Computed values

compound  space group  case  method  remark  result
delafossite YCuO2  R-3m  interstitial Cu  HSE06  -  (+/0) CTL above the VBM 2.70 eV; (+/0) CTL below the CBM 1.21 eV; (0/−) CTL above the VBM 3.11 eV; (0/−) CTL below the CBM 0.81 eV
zinc-blende gallium monoarsenide  -  O–Te complex (O(As)–Te(As))  HSE06  the host may rearrange around O_As–Te_As(0)  (2+/0) CTL above the VBM 0.48 eV; (2+/0) CTL below the CBM 0.87 eV